First-principles data

Within PBEsol, Sn substituting for Ga (site 2 of 2) in MgScIr4Ga2 (P4/mmm) (12.5% Sn) is found to have a N(E) within ~0.4 eV of EF of 0.177 states/eV per atom.